Calculated properties

transition-state theory on HSE06-D3(BJ)//r²SCAN+rVV10 with a ωB97M-V cluster correction run on β-Si3N4(0001) surface with 6.0 NH2 groups and 6.0 NH groups per nm², etch step (*N)SnF3 + HF(g) → *NH + SnF4(g) (HF breaking the last Sn-N back bond; once the site has reacted with 2 HF; Sn in place of the reacting Si atom; the site also has a dative bond to *NH; the site also has a dative bond to *NH2), A_cell = 1.50 nm² (remark: r2SCAN+rVV10 missed its lab check on barriers; the products lie above the transition state) finished: log10 k (k in s⁻¹, reaction from the adsorbed state, 25 °C) = -11.7, log10 k (k in s⁻¹, reaction from the adsorbed state, 250 °C) = -1.2, log10 k (k in s⁻¹, reaction from the adsorbed state, 600 °C) = 4.4